| Formula | Functional | Remark | Result |
|---|---|---|---|
| Sn(100) on In2O3(110) (bixbyite structure) | r2SCAN+rVV10 | this method failed a lab check: a work of adhesion's change between two substrates | ideal work of separation (W_sep) 1.02 J/m2; W_adh (upper limit 2 × metal surface energy) 1.02 J/m2; contact angle 44.5 ° |
| NiGe(101) on InSe(0001) [P-6m2] | r2SCAN+rVV10 | this method failed a lab check: work of separation | separation work 0.678 J/m2 |
| Bi2OS2(001) on BaO(100) | r2SCAN+rVV10 | - | separation work 0.598 J/m2; shortest interfacial contact distance 3.25 Å; interfacial dipole 1.75 eV |
| LaGa2(10-12) on GdAlO3(100) | r2SCAN+rVV10 | this method failed a lab check: work of separation | separation work 1.11 J/m2 |
| MgAg(100) on tetragonal ZrO2(001) | r2SCAN+rVV10 | this method failed a lab check: work of separation | separation work 1.20 J/m2 |
| YOF(0001) on cubic BN(110) | r2SCAN+rVV10 | - | separation work 0.294 J/m2; shortest interfacial contact distance 2.77 Å; interfacial dipole -0.0662 eV |
| MnIr(101) on Ca2Sn(100), lattice match 2 | r2SCAN+rVV10 | this method failed a lab check: work of separation | separation work 1.79 J/m2 |
| V3B2(100) on monoclinic Ga2O3(100) | r2SCAN+rVV10 | this method failed a lab check: work of separation | separation work 2.65 J/m2 |
| P42/mnm IrO2(101) on R3m GeTe(11-20) | r2SCAN+rVV10 | this method failed a lab check: work of separation | separation work 1.77 J/m2 |
| F-43m InP(110) on Pm-3m BaZrO3(110) | r2SCAN+rVV10 | - | separation work 1.24 J/m2; shortest interfacial contact distance 2.18 Å; interfacial dipole 1.27 eV |
| B13C2(0001) on Cu(111) | r2SCAN+rVV10 | - | separation work 3.15 J/m2; shortest interfacial contact distance 1.97 Å; contact potential across the interface 0.163 eV |
| Pt(100) on Rh(100), lattice match 3 | r2SCAN+rVV10 | - | separation work 5.58 J/m2; shortest interfacial contact distance 2.74 Å; contact potential across the interface 0.712 eV |